Calculated properties

- prereaction complex for gas-phase formation of SiHCl2NHN(CH3)2 and H2 from SiH2Cl2 and (CH3)2NNH2 by protonolysis, spin multiplicity 1: r2SCAN-D4//ωB97X-D3(BJ) (remark: not checked against measurements) enthalpy at 298 K relative to the separated reactants -33.5 kJ/mol